DFT results

BEEF-vdW on rev-vdW-DF2 geometries predicts that an ordered monolayer of the thiol C6H6S (R-SH → RS* + ½ H2, R = phenyl) on bare Cu(100) surface (5.26 molecules per nm², 2 per cell) (remark: not checked against measurements) has a Φ_bare of 4.74 eV.

r2SCAN+rVV10 on rev-vdW-DF2 geometries predicts that an ordered monolayer of the thiol C8H18S (R-SH → RS* + ½ H2, R = octyl) on bare Ag(111) surface (5.56 molecules per nm², 2 per cell) (remark: not checked against measurements) has a Φ_bare of 4.53 eV.

optB88-vdW on rev-vdW-DF2 geometries gives an ordered monolayer of the phosphonic acid C6H7O3P (R-PO(OH)2 → RPO3* + H2, R = phenyl) on bare Mo(110) (4.09 molecules per nm², 2 per cell) (remark: not checked against measurements; noisy by about 0.05 eV) a Φ_bare of 4.85 eV.

optB88-vdW on rev-vdW-DF2 geometries gives an ordered monolayer of the amine C8H19N (R-NH2 → RNH2*, R = octyl) on bare (100)-oriented TiN surface (4.48 molecules per nm², 2 per cell) (remark: not checked against measurements; noisy by about 0.05 eV) a Φ_bare of 3.18 eV.

optB88-vdW on rev-vdW-DF2 geometries predicts that an ordered monolayer of the phosphonic acid C11H23O3P (R-PO(OH)2 → RPO3H* + ½ H2, R = undec-10-enyl) on bare Co(0001) (3.81 molecules per nm², 1 per cell) (remark: not checked against measurements; noisy by about 0.05 eV) has a Φ_bare of 5.23 eV.

optB88-vdW on rev-vdW-DF2 geometries gives an ordered monolayer of the sulfonic acid C4H10O3S (R-SO3H → RSO3* + ½ H2, R = butyl) on bare Ru(0001) surface (3.17 molecules per nm², 1 per cell) (remark: not checked against measurements; noisy by about 0.05 eV) a Φ_bare of 5.32 eV.

optB88-vdW on rev-vdW-DF2 geometries predicts that an ordered monolayer of the phosphonic acid C8H19O3P (R-PO(OH)2 → RPO3H* + ½ H2, R = octyl) on bare Ir(111) (4.49 molecules per nm², 2 per cell) (remark: not checked against measurements; noisy by about 0.05 eV) has a Φ_bare of 5.77 eV.

optB88-vdW on rev-vdW-DF2 geometries gives an ordered monolayer of the amine C6H7N (R-NH2 → RNH2*, R = phenyl) on bare W(110) (3.54 molecules per nm², 1 per cell) (remark: not checked against measurements; noisy by about 0.05 eV) a Φ_bare of 5.05 eV.